Simulation summary

Si3C2Ge (Imm2) (-2% biaxial strain in the (001) plane) was studied in r2SCAN meta-GGA, where its cell parameter a equals 3.174 Å, its lattice constant b equals 9.914 Å, its lattice parameter c equals 4.875 Å, its density equals 3.917 g cm⁻³, its ⟨d_NN⟩ equals 1.975 Å and its shortest bond length from Si to its first coordination sphere equals 1.908 Å. Ga₆Mn₂Zr₃ (Pmmn) was studied in GGA-PBE, where its cell parameter a equals 5.427 Å, its lattice constant b equals 8.771 Å and its lattice parameter c equals 7.745 Å. In₃NAsSb (P3m1) (pressurized to 0.5 GPa) was studied in GGA-PBEsol, where its cell parameter a equals 4.092 Å, its lattice parameter c equals 20.83 Å, its density equals 6.105 g cm⁻³, its ⟨d_NN⟩ equals 2.441 Å, its shortest bond length from As to its first coordination sphere equals 2.560 Å and its largest As–ligand distance in the first coordination shell equals 2.603 Å. Cr₂BiLiO₆ (Cmm2) was studied in PBE+U, where its cell parameter a equals 7.280 Å, its lattice constant b equals 7.681 Å and its lattice parameter c equals 4.529 Å. ordered NbW₀.₅Mo₀.₅ (P2/m) was studied in DFT-LDA, where its cell parameter a equals 2.747 Å, its lattice constant b equals 4.480 Å, its lattice parameter c equals 5.266 Å, its density equals 12.11 g cm⁻³, its ⟨d_NN⟩ equals 2.742 Å and its β angle of the conventional unit cell equals 99.89 deg. Within GGA-PBEsol, WNb₂Ta₂C₅ (R3̄m) (under biaxial strain of +1% in the (0001) plane) is found to have a cell parameter a of 3.160 Å, a lattice parameter c of 37.95 Å, a density of 12.01 g cm⁻³, a ⟨d_NN⟩ of 2.211 Å, a shortest bond length from Nb to its first coordination sphere of 2.222 Å and a largest Nb–ligand distance in the first coordination shell of 2.246 Å. Pb₃Rh₉Eu₃Ge₂ (P6̄2m) was studied in PBE+U, where its cell parameter a equals 10.06 Å and its lattice parameter c equals 3.663 Å. Al₃NPSb (Cm) (+1% [100] uniaxial strain) was studied in r2SCAN meta-GGA, where its cell parameter a equals 12.70 Å, its lattice constant b equals 3.688 Å, its lattice parameter c equals 5.261 Å, its density equals 3.680 g cm⁻³, its ⟨d_NN⟩ equals 2.122 Å and its shortest bond length from P to its first coordination sphere equals 2.351 Å.